First-principles data

At the r2SCAN+rVV10 level, 2H-tin disulfide (+1.6% biaxial strain in (10-10), no Poisson relaxation) shows an energy relative to the unstrained cell of 3.067 meV/atom and a mean in-plane stress, positive in tension of 1.390 GPa. At the r2SCAN+D3(BJ) level, fluorite-type SrCl2 (Fm-3m) (-1.6% uniaxial strain along [110]) shows an energy relative to the unstrained cell of 0.754 meV/atom and a uniaxial stress, positive in tension of -0.535 GPa. According to GGA-PBEsol, CsZnTlF4 (cesium zinc thallium fluoride) (I4mm) (uniaxially strained by +2% along [001]) has an energy relative to the unstrained cell of 0.366 meV/atom and a uniaxial stress, positive in tension of 0.620 GPa. At the PET-MAD-S 1.6 (machine-learned potential) level, Ca3SiO (Imma) (+1% (001) biaxial strain) shows an energy relative to the unstrained cell of 1.906 meV/atom and a mean in-plane stress, positive in tension of 1.427 GPa. At the r²SCAN level, strontium dialuminate (SrAl4O7) (C2/c) (+2% strain along [010], no Poisson relaxation) shows an energy relative to the unstrained cell of 3.274 meV/atom and a uniaxial stress, positive in tension of 3.987 GPa. According to GGA-PBEsol, Cd3STe2 (Imm2) (-1% (001) biaxial strain) has an energy relative to the unstrained cell of 0.963 meV/atom and a mean in-plane stress, positive in tension of -0.435 GPa. According to DFT-LDA, 1T-hafnium diselenide (-2.4% strain along [11-20], no Poisson relaxation) has an energy relative to the unstrained cell of 5.719 meV/atom and a uniaxial stress, positive in tension of -2.909 GPa. According to GGA-PBEsol, HgIn4Sb4S (R3m) (-1% uniaxial strain along [1-100]) has an energy relative to the unstrained cell of 0.431 meV/atom and a uniaxial stress, positive in tension of -0.449 GPa. According to GGA-PBEsol, SnSi7 (tin silicide) (R3m) (-3% (0001) biaxial strain) has an energy relative to the unstrained cell of 23.08 meV/atom and a mean in-plane stress, positive in tension of -5.701 GPa. According to PET-OMAD-S (machine-learned potential), ZnBeSTe (R3m) (uniaxially strained by +0.8% along [0001]) has an energy relative to the unstrained cell of 0.485 meV/atom and a uniaxial stress, positive in tension of 0.926 GPa. At the r²SCAN level, GaAl2N3 (gallium aluminum nitride) (P3m1) (-1% (0001) biaxial strain) shows an energy relative to the unstrained cell of 3.679 meV/atom and a mean in-plane stress, positive in tension of -5.234 GPa. At the SOGGA11 level, niobium arsenide (NbAs) (I41md) (+2.4% biaxial strain in (100), no Poisson relaxation) shows an energy relative to the unstrained cell of 18.52 meV/atom and a mean in-plane stress, positive in tension of 7.442 GPa. According to GGA-PBEsol, AlBP2 (P-4m2) (+1% biaxial strain in (001), no Poisson relaxation) has an energy relative to the unstrained cell of 2.388 meV/atom and a mean in-plane stress, positive in tension of 2.455 GPa. At the GFN1-xTB (tight binding) level, zinc blende SnGe (-2.25% (110) biaxial strain) shows an energy relative to the unstrained cell of 7.625 meV/atom and a mean in-plane stress, positive in tension of -1.985 GPa. At the PET-OMAD-S (machine-learned potential) level, Pd4Se (P-421c) (+3.6% uniaxial strain along [001], other dimensions held) shows an energy relative to the unstrained cell of 10.43 meV/atom and a uniaxial stress, positive in tension of 5.654 GPa. At the GGA-PBEsol level, SnZrCl6 (tin zirconium chloride) (R-3) (uniaxially strained by -0.8% along [0001]) shows an energy relative to the unstrained cell of 0.119 meV/atom and a uniaxial stress, positive in tension of -0.175 GPa. At the AM05 level, Li7TaO6 (lithium tantalum oxide) (R3) (+2.4% strain along [0001], no Poisson relaxation) shows an energy relative to the unstrained cell of 2.551 meV/atom and a uniaxial stress, positive in tension of 3.916 GPa. At the PBEsol+D3(BJ) level, HgRb2GeSe4 (I-42m) (-1% (100) biaxial strain) shows an energy relative to the unstrained cell of 1.156 meV/atom and a mean in-plane stress, positive in tension of -0.671 GPa. At the GGA-PBEsol level, InCdPS (R3m) (+2.4% strain along [0001], no Poisson relaxation) shows an energy relative to the unstrained cell of 4.053 meV/atom and a uniaxial stress, positive in tension of 2.605 GPa. According to r²SCAN, Al5AsSb4 (R3m) (applied [0001]–[11-20] shear of +1.5%) has an energy relative to the unstrained cell of 0.598 meV/atom and a shear stress of 0.454 GPa. At the PET-MAD-S 1.6 (machine-learned potential) level, Sr2RuGa intermetallic (R3m) (+0.75% (0001) biaxial strain) shows an energy relative to the unstrained cell of 1.280 meV/atom and a mean in-plane stress, positive in tension of 0.790 GPa. According to vdW-DF3-opt2, Mg2STe (P3m1) (uniaxially strained by -3% along [0001]) has an energy relative to the unstrained cell of 3.836 meV/atom and a uniaxial stress, positive in tension of -1.400 GPa. According to GGA-PBEsol, Li2TlAsI6 (R-3) (+2% uniaxial strain along [0001], other dimensions held) has an energy relative to the unstrained cell of 0.683 meV/atom and a uniaxial stress, positive in tension of 0.302 GPa. According to r²SCAN, M'-YTaO4 (P2/c) (-1% biaxial strain in the (100) plane) has an energy relative to the unstrained cell of 2.222 meV/atom and a mean in-plane stress, positive in tension of -2.944 GPa.